* Al2Si4O10(O2) (P-1): r²SCAN+rVV10 RMS atomic displacement (Al, a axis, 298 K) 0.071 Å, rms vibrational amplitude of Al in the b direction at 298 K 0.067 Å, square root of the c-axis mean-square displacement (MSD) of Al at 298 K 0.073 Å, RMS atomic displacement (Si, a axis, 298 K) 0.070 Å, rms vibrational amplitude of Si in the b direction at 298 K 0.065 Å, square root of the c-axis mean-square displacement (MSD) of Si at 298 K 0.071 Å